DFT results

Within DFT (r2SCAN), antiperovskite Fe₃PdN is found to have a Vzz(Fe) of -4.94 ×10²¹ V/m², a η of the EFG at Fe of 0.00, a Vzz(Pd) of 0.00 ×10²¹ V/m² and a Vzz(N) of 0.00 ×10²¹ V/m².
Within r2SCAN+rVV10, C₁₀H₁₀O₇ in P1̄ is found to have an energy above the ground-state hull of 152 meV per atom, an energy of cohesion of 5.05 eV atom⁻¹ and a crystal density of 1.63 g/cc.